Computed values

r2SCAN+rVV10 with HSE06 band edges run on wurtzite-stannite Cu₂MgSiS₄ (110)/rhombohedral AgScO₂ (011̄2) heterojunction finished: valence offset (film less substrate) = 1.35 eV, conduction offset (film less substrate) = 0.940 eV